{"formula": "Pb5Ge3Se8", "case": "sheet", "xc": "DFT-r2SCAN", "remark": "doubtful: it includes the strain energy of another functional's geometry", "energy of mixing from GeSe and PbSe as such sheets [meV/atom]": 22.68}